Computed values

| crystal | space group | case | theory | remark | result |
|---|---|---|---|---|---|
| MoAl | - | (100) film, about 8 Å thick, with Pt for the outermost Al | HSE06 | - | density of states within about 0.2 eV of the Fermi level 0.397 states/eV per atom |
| LaPd4Sn2 | P42/mnm | (001) surface, 4.2 Å film | r2SCAN | - | density of states within about 0.2 eV of the Fermi level 1.034 states/eV per atom |
| Pt₆Ga₈Si | R3̄ | (0001) surface, d_slab = 10.5 Å | HSE06 | - | density of states within about 0.2 eV of the Fermi level 0.183 states/eV per atom |
| In2AlSb3 | Pmmn | (100) surface, 10.0 Å film | SOGGA | - | density of states within about 0.2 eV of the Fermi level 0.355 states/eV per atom |
| Pd₄Ni₂Ge₂Si | Amm2 | (010) surface, d_slab = 5.4 Å | HISS | - | density of states within about 0.2 eV of the Fermi level 0.243 states/eV per atom |
| Sb3Te2Se2 | C2/m | (001) surface, 14.3 Å film | r2SCAN+D3(BJ)-ATM | - | density of states within about 0.2 eV of the Fermi level 0.298 states/eV per atom |
| YPo | Fm-3m | (001) surface, 9.4 Å film | HISS | - | density of states within about 0.2 eV of the Fermi level 0.429 states/eV per atom |
| Ti₂TaMo₃ | - | (110)-oriented slab, thickness ~9 Å, W replacing the outermost Ti atoms | PBEsol | - | density of states within about 0.2 eV of the Fermi level 0.865 states/eV per atom |
| Ru4AuAl5 | P4/mmm | - | r2SCAN+rVV10 | - | density of states within about 0.2 eV of the Fermi level 0.501 states/eV per atom |
| RbMnSe₂ | I4̄m2 | (100) surface, d_slab = 3.9 Å | vdW-DF-cx | - | density of states within about 0.2 eV of the Fermi level 0.270 states/eV per atom; spin polarisation near the Fermi level 99.98 %; largest spin moment on one atom 3.758 μB |
| TiTa4W5 | P4/mmm | (110) surface, 6.8 Å film | PBEsol | - | density of states within about 0.2 eV of the Fermi level 0.996 states/eV per atom |
| Nb₂MoCo | P4/mmm | (110) surface, d_slab = 4.5 Å | r2SCAN | - | density of states within about 0.2 eV of the Fermi level 0.841 states/eV per atom; spin polarisation near the Fermi level -15.95 %; largest spin moment on one atom 1.106 μB |
| CaLaPd₄Ga₂ | - | (112̄0)-oriented slab, thickness ~9 Å, Ba replacing the outermost Ca atoms | v2-sregTM | - | density of states within about 0.2 eV of the Fermi level 0.596 states/eV per atom |
| Ti₃TaIn₂ | P3̄m1 | (101̄0) surface, d_slab = 12.1 Å | r2SCAN+SOC | - | density of states within about 0.2 eV of the Fermi level 0.958 states/eV per atom |
| GaSb | I4̄m2 | (100) surface, d_slab = 10.9 Å | HSE06 | - | density of states within about 0.2 eV of the Fermi level 0.277 states/eV per atom |
| V₄AuC₂S | P6̄m2 | (112̄0) surface, d_slab = 7.5 Å | PBEsol | - | density of states within about 0.2 eV of the Fermi level 0.854 states/eV per atom |
| Ti₆CSb₂ | Fm3̄m | (111) surface, d_slab = 9.6 Å | PBEsol | - | density of states within about 0.2 eV of the Fermi level 1.180 states/eV per atom |
| Pd₂InSb | P2₁/c | (100) surface, d_slab = 7.9 Å | HSE06 | doubtful | density of states within about 0.2 eV of the Fermi level 0.377 states/eV per atom |
| SmNi₂Sb₂ | P4/nmm | - | HSE12s | not the ground state | density of states within about 0.2 eV of the Fermi level 0.363 states/eV per atom; spin polarisation near the Fermi level -7.07 %; largest spin moment on one atom 5.909 μB |
| Ta₂Nb₅ | - | (0001)-oriented slab, ~13 Å thick ({111} of the parent cubic lattice) | PBEsol | - | density of states within about 0.2 eV of the Fermi level 1.213 states/eV per atom |
| Sc₂Cr₂CSi₂ | C2/m | (100) surface, d_slab = 4.2 Å | vdW-DF-cx | - | density of states within about 0.2 eV of the Fermi level 0.745 states/eV per atom; spin polarisation near the Fermi level 24.67 %; largest spin moment on one atom 2.980 μB |
| CuGa₂Te₄ | - | (101)-oriented slab, ~10 Å thick, indexed on the ordered crystal's axes | HSE06 | - | density of states within about 0.2 eV of the Fermi level 0.429 states/eV per atom |
| YScAu₂Ge₂ | P3m1 | - | rMS-RPBEl | - | density of states within about 0.2 eV of the Fermi level 0.330 states/eV per atom |
| Ca3Mg2Al | P4/mmm | - | mTASK | - | density of states within about 0.2 eV of the Fermi level 0.511 states/eV per atom |